First-principles data

Q: What does harmonic transition-state theory on RPBE//rev-vdW-DF2 give for the reaction Ni(PF3)4* → Ni(PF3)3* + PF3* on Ni/Si-terminated NiSi(111) precovered with 2.6 N(CH3)2 per nm² (1.54 nm² cell) (remark: no saddle was found on the path; may be too fast, as any rise to the separated fragments isn't counted; the reactant is unbound in this method, so this means little)?
A: The decadic logarithm of the forward rate coefficient in s⁻¹ at 200 °C is -1.9, the decadic logarithm of the forward rate coefficient in s⁻¹ at 300 °C is 1.0 and the decadic logarithm of the forward rate coefficient in s⁻¹ at 400 °C is 3.1.

Q: What does harmonic transition-state theory on r²SCAN+rVV10//rev-vdW-DF2 give for the reaction Ir(MeCp)(cod)* + O* → Ir(cyclo[C(CH2)CHCHCHCH])(cod)* + OH* on Ir(211) precovered with 7.7 O per nm² (1.82 nm² cell, cod: 1,5-cyclooctadiene) (remark: the same calculation in rev-vdW-DF2 missed its lab check on clean surfaces' barriers; an adsorbed state may be short-lived; may be too fast, as any rise to the separated fragments isn't counted)?
A: The log10(kf/s⁻¹) at 200 °C, per site at unit coverages is 0.6, the log10(kf/s⁻¹) at 300 °C, per site at unit coverages is 2.8 and the log10(kf/s⁻¹) at 400 °C, per site at unit coverages is 4.3.

Q: What does harmonic transition-state theory on optB88-vdW//rev-vdW-DF2 give for CHC(a) → C2(a) + H(a) on the Rh(100) facet (remark: the same calculation in rev-vdW-DF2 missed its lab check on barriers)?
A: The decadic logarithm of the forward rate coefficient in s⁻¹ at 200 °C is -1.4, the decadic logarithm of the forward rate coefficient in s⁻¹ at 300 °C is 1.1, the decadic logarithm of the forward rate coefficient in s⁻¹ at 400 °C is 3.0 and the base-10 logarithm of the per-site reverse rate constant in s⁻¹ at 300 °C and unit coverages is 6.8.

Task: estimate the harmonic transition-state theory on optB88-vdW//rev-vdW-DF2 result for the reaction Al(CH3CH(CH2)CH3)2I* → Al(CH3CH(CH2)CH3)I* + CH3CH(CH2)CH3* on Al/Cu-terminated η2-CuAl(001) (axes b < c < a) (remark: the same calculation in rev-vdW-DF2 missed its lab check on barriers; no saddle was found on the path).
Answer: decadic logarithm of the forward rate coefficient in s⁻¹ at 200 °C 12.6, decadic logarithm of the forward rate coefficient in s⁻¹ at 300 °C 12.8, decadic logarithm of the forward rate coefficient in s⁻¹ at 400 °C 12.9, base-10 logarithm of the per-site reverse rate constant in s⁻¹ at 300 °C and unit coverages 9.9 and log10 of the reaction probability per gas-surface collision at 300 °C 0.0

Q: What does harmonic transition-state theory on r²SCAN+rVV10//rev-vdW-DF2 give for the bond-breaking step HCHO* → CH2* + oxygen adatom on ruthenium (0001) with a preadsorbed C2H5 density of 5.9 nm⁻² (A = 1.02 nm²) (remark: the same calculation in rev-vdW-DF2 missed its lab check on clean surfaces' barriers)?
A: The decadic logarithm of the forward rate coefficient in s⁻¹ at 200 °C is 3.8, the decadic logarithm of the forward rate coefficient in s⁻¹ at 300 °C is 5.5 and the decadic logarithm of the forward rate coefficient in s⁻¹ at 400 °C is 6.7.

Q: What does harmonic transition-state theory on r²SCAN+rVV10//rev-vdW-DF2 give for the reaction Mo(CH2CHCH2)Cp(CO)2* + O* → Mo(CH2CCH2)Cp(CO)2* + OH* on Mo(321) precovered with 10.8 O per nm² (1.67 nm² cell) (remark: the same calculation in rev-vdW-DF2 missed its lab check on clean surfaces' barriers; an adsorbed state may be short-lived; it may split as it lands; the barrier may be far too high, as the path may not begin at the reactant's lowest pose; may be too fast, as any rise to the separated fragments isn't counted)?
A: The log10(kf/s⁻¹) at 200 °C, per site at unit coverages is -15.4, the log10(kf/s⁻¹) at 300 °C, per site at unit coverages is -11.0 and the log10(kf/s⁻¹) at 400 °C, per site at unit coverages is -7.9.

Q: What does harmonic transition-state theory on optB88-vdW//rev-vdW-DF2 give for SiH2F* dissociation to SiH2* + F* on the CoSi2(110) surface exposing both Co and Si (remark: the same calculation in rev-vdW-DF2 missed its lab check on barriers)?
A: The decadic logarithm of the forward rate coefficient in s⁻¹ at 200 °C is 4.9, the decadic logarithm of the forward rate coefficient in s⁻¹ at 300 °C is 6.3, the decadic logarithm of the forward rate coefficient in s⁻¹ at 400 °C is 7.3 and the base-10 logarithm of the per-site reverse rate constant in s⁻¹ at 300 °C and unit coverages is 8.5.

Q: What does harmonic transition-state theory on r²SCAN+rVV10//rev-vdW-DF2 give for the reaction Ni(EtCp)2* → Ni(cyclo[C(CHCH3)CHCHCHCH])(EtCp)* + H* on Al/Ni-terminated NiAl(110) precovered with 11.0 H per nm² (A = 1.64 nm²) (remark: the same calculation in rev-vdW-DF2 missed its lab check on clean surfaces' barriers; may be too fast, as any rise to the separated fragments isn't counted)?
A: The decadic logarithm of the forward rate coefficient in s⁻¹ at 200 °C is -0.3, the decadic logarithm of the forward rate coefficient in s⁻¹ at 300 °C is 1.9, the decadic logarithm of the forward rate coefficient in s⁻¹ at 400 °C is 3.5 and the log10 of the reactive sticking probability at 300 °C, assuming no blocking by the layer is -9.4.

Task: estimate the harmonic transition-state theory on RPBE//rev-vdW-DF2 result for the reaction Ru(chd)(CO)3* → Ru(cyclo[CH2CHCHCHCHCH])(CO)3* + H* on Al-terminated RuAl(100) precovered with 1.2 chd per nm² (1.61 nm² cell, chd: 1,3-cyclohexadiene) (remark: may be too fast, as any rise to the separated fragments isn't counted; the reactant is unbound in this method, so this means little).
Answer: decadic logarithm of the forward rate coefficient in s⁻¹ at 200 °C 1.3, decadic logarithm of the forward rate coefficient in s⁻¹ at 300 °C 3.5 and decadic logarithm of the forward rate coefficient in s⁻¹ at 400 °C 5.1

Q: What does harmonic transition-state theory on rev-vdW-DF2 give for SiH2I2* → SiHI2* + H* on the Mo/Si-terminated (110) surface of tetragonal MoSi2 (remark: this method missed its lab check on barriers; it probably has a faster way to split)?
A: The decadic logarithm of the forward rate coefficient in s⁻¹ at 200 °C is 7.1, the decadic logarithm of the forward rate coefficient in s⁻¹ at 300 °C is 8.1, the decadic logarithm of the forward rate coefficient in s⁻¹ at 400 °C is 8.8, the base-10 logarithm of the per-site reverse rate constant in s⁻¹ at 300 °C and unit coverages is 7.5 and the log10 of the reaction probability per gas-surface collision at 300 °C is 0.0.